Calculated properties

monoclinic V₃NiSb₅ in Pm, No. 6 / r2SCAN+rVV10 / maximum local magnetic moment: 2.01 Bohr magnetons / magnetisation μ0M: 0.00 T / absolute DOS spin polarization at EF: 0.00 %